Simulation summary

In2S5Sn2 (space group Pmc21, orthorhombic) was studied in r2SCAN+rVV10, where its formation energy equals -0.7 eV/atom.
O5Sc3 (space group P1, triclinic) was studied in r²SCAN, where its formation energy equals -3.5 eV/atom.
Within r²SCAN, Mn8Co16Si7As (space group Fm-3m) is found to have a bulk modulus of 234 GPa.
The (103) face of CdNa4O3 (space group I-4m2, tetragonal) was studied in r2SCAN+rVV10, where its surface energy equals 0.4 J/m2.
Within HSE, I2Ra (space group Fm-3m, cubic) is found to have a calculated least direct gap of 4.71 eV and a calculated band gap with spin-orbit coupling of 4.46 eV.
LiAl2O4 (space group Fd-3m) was studied in r²SCAN, where its net magnetic moment equals 0.1 μB/atom.
Within r²SCAN, SrAg5Bi3 (space group P-3) is found to have a volume of 27 Å³/atom.
gray As (space group R-3m, rhombohedral) was studied in DFT-LDA, where its formation energy equals 0.0 eV/atom. Experimentally, As (γ yellow) has a formation enthalpy of 3.53 kcal/mol (298 K).
Within r2SCAN+U, AlAsCuO5 (space group Pnma, orthorhombic) is found to have a density of 4.62 g/cm³ and an energy above competing phases of 38 meV/atom. As measured, AlAsCuO5 (urusovite, P21/c) has a density of 3.93 g/cm³ (calculated from X-ray cell).
Within r2SCAN+rVV10, the (221) surface of ZrOS (space group P213) is found to have a surface energy of 1.2 J/m2.
Cr2SnGe (space group Pmc21) was studied in r²SCAN, where its net magnetic moment equals 0.0 μB/atom.
Within r2SCAN+rVV10, Be2CdTe5Zn2 (space group C2, monoclinic) is found to have a volume of 27 Å³/atom.
Within r²SCAN, Pd2Sn (space group Pnma) is found to have a shear modulus of 22 GPa and a Young's modulus of 63 GPa.
Within r2SCAN+rVV10, S6Sc2SrTi (space group C2/m, monoclinic) is found to have a net magnetic moment of 0.0 μB/atom.
K3NbTe4 (space group I-43m, cubic) was studied in r2SCAN+rVV10, where its formation energy equals -0.9 eV/atom.
La2O6TbTi (space group Ibca, orthorhombic) was studied in r2SCAN+U (remark: 4f levels left out), where its calculated least direct gap equals 1.29 eV.
F6FeMnV (space group C2, monoclinic) was studied in r2SCAN+U, where its density equals 4.13 g/cm³ and its energy above competing phases equals 42 meV/atom.
Within r²SCAN, IrSnZr2 (space group P-1, triclinic) is found to have a formation energy of -0.8 eV/atom.
Within r2SCAN+rVV10, GaInS (space group P-3m1, trigonal) is found to have a density of 5.48 g/cm³, an energy above competing phases of 149 meV/atom, a cohesive energy of 3.29 eV/atom and a states at Fermi level of 0.32 per eV per atom.
AgCuPtS2 (space group Cmc21, orthorhombic) was studied in r2SCAN+rVV10, where its volume equals 18 Å³/atom.
LiMgMnMoO4 (space group I-4m2, tetragonal) was studied in r2SCAN+U, where its shear modulus equals 91 GPa and its Young's modulus equals 228 GPa.
ScMg3TiSb4 (space group P3) was studied in r2SCAN+rVV10, where its volume equals 26 Å³/atom.
Al4Pt5Rh2Zr (space group I4/mmm, tetragonal) was studied in r²SCAN, where its net magnetic moment equals 0.0 μB/atom.
Within r2SCAN+U, O5Ti3 (space group C2/c, monoclinic) is found to have a lead of parallel spins over the best other order of -8.5 meV per magnetic atom.